Calculated properties

MgGeZnO3 [#156] by GGA-PBEsol => calculated density 4.444 g/cc, mean NN distance 1.997 Å, unit cell dimension a 3.244 Å, c-axis length 8.624 Å, average of the 4 shortest interatomic distances from the Ge site 2.205 Å
vacancy-ordered double perovskite Rb2TeCl6 [#225] by GGA-PBE => calculated density 2.931 g/cc, mean NN distance 2.817 Å, unit cell dimension a 10.50 Å, average of the 6 shortest interatomic distances from the Te site 2.560 Å; vs experimental value: density = 3.144 g/cm³ (K2PtCl6 type, 298 K, under toluene, pycnometry), a = 10.233 Å (K2PtCl6 type, single crystal, Weissenberg and precession X-ray)
CaF2-type NiSi2, biaxial ε∥ = -1.6%, (110) plane by DFT-LDA => calculated density 5.062 g/cc, mean NN distance 2.291 Å, shortest Si–neighbor distance in the first coordination shell 2.291 Å, longest Si bond length in the first coordination shell 2.319 Å; vs experimental value: unstrained NiSi2 (Fm-3m): density = 4.86 g/cm³
ZnTe [P63/mmc] by DFT-LDA => calculated density 5.885 g/cc, mean NN distance 2.559 Å, unit cell dimension a 4.432 Å, c-axis length 6.401 Å, average of the 3 shortest interatomic distances from the Zn site 2.559 Å; vs experimental value: ZnTe (zincblende, F-43m): density = 5.64 g/cm³
ordered Ga0.5Al0.5N [#156] by r²SCAN => calculated density 4.752 g/cc, mean NN distance 1.906 Å, unit cell dimension a 3.143 Å, c-axis length 5.093 Å, average of the 4 shortest interatomic distances from the N site 1.920 Å
rock-salt LiCl [Fm-3m] by GGA-PBEsol => calculated density 2.173 g/cc, mean NN distance 2.530 Å, unit cell dimension a 5.060 Å, average of the 6 shortest interatomic distances from the Cl site 2.530 Å; vs experimental value: density = 2.068 g/cm³ (rock-salt, 298 K), a = 5.13 Å (rock-salt (B1), 298 K)
CdBaF2Cl2 [#166] by GGA-PBEsol => calculated density 4.143 g/cc, unit cell dimension a 4.967 Å
Hg3LiO2 [#166] by GGA-PBEsol => calculated density 9.176 g/cc, mean NN distance 2.039 Å, unit cell dimension a 7.550 Å, c-axis length 7.046 Å, average of the 2 shortest interatomic distances from the Hg site 2.238 Å
PbZrBa2O6 [#123] by GGA-PBEsol => calculated density 7.315 g/cc, mean NN distance 2.275 Å, unit cell dimension a 4.242 Å, c-axis length 8.441 Å, average of the 4 shortest interatomic distances from the Zr site 2.091 Å
SnNiCo [#156] by GGA-PBEsol => calculated density 9.841 g/cc, mean NN distance 2.495 Å, unit cell dimension a 4.212 Å, c-axis length 5.192 Å, average of the 11 shortest interatomic distances from the Sn site 2.646 Å
ordered Ba0.5Ca0.5TiO3 [#225] by GGA-PBE => calculated density 4.932 g/cc, mean NN distance 2.144 Å, unit cell dimension a 7.922 Å, average of the 12 shortest interatomic distances from the Ca site 2.801 Å
ordered WTiS3.5Se0.5 [#8] by PBE+D3(BJ) => calculated density 5.851 g/cc, mean NN distance 2.413 Å, unit cell dimension a 24.60 Å, unit-cell parameter b 3.216 Å, c-axis length 5.652 Å, lattice angle β of the conventional cell 103.2 degrees
MoNb3S7Se [#156] by r2SCAN+D3(BJ) => calculated density 4.847 g/cc, mean NN distance 2.463 Å, unit cell dimension a 3.308 Å, c-axis length 24.51 Å, average of the 6 shortest interatomic distances from the Nb site 2.464 Å
VTi11O24 [#25] by GGA-PBE => calculated density 3.427 g/cc, mean NN distance 1.868 Å, unit cell dimension a 7.508 Å, unit-cell parameter b 9.054 Å, c-axis length 6.853 Å, average distance from the Ti site to its first coordination shell 2.178 Å
W2SSe3 [P-3m1] by PBE+D3(BJ) => calculated density 9.161 g/cc, mean NN distance 2.494 Å, unit cell dimension a 3.248 Å, c-axis length 25.27 Å
2H-AlN by GGA-PBE => calculated density 3.196 g/cc, mean NN distance 1.903 Å, unit cell dimension a 3.130 Å, c-axis length 5.019 Å, average of the 4 shortest interatomic distances from the Al site 1.906 Å; vs experimental value: density = 3.26 g/cm³ (hexagonal, theoretical), a = 3.112 Å (wurtzite, 300 K)